1. rhombohedral Ga$_{2}$NP(11$\bar{2}$0) surface [R3m, No. 160], 5.3 Å thick: DFT-PBEsol electron affinity χ 4.5 eV
2. cubic AlAs(110) surface, 14.1 Å thick: DFT-PBEsol electron affinity χ 4.6 eV; vs observed: AlAs (F-43m): electron affinity 3.5 eV (approximate value)
3. tetragonal HfO$_{2}$(100) surface, 12.6 Å thick: DFT-PBE electron affinity χ 1.9 eV; vs observed: HfO2 (phase not stated): electron affinity 2.7 eV
4. Y2O3 [R-3c], (0001) surface, 15.2 Å film: DFT (r2SCAN) electron affinity χ 0.7 eV; vs observed: Y2O3 (Ia-3): electron affinity 1.84 eV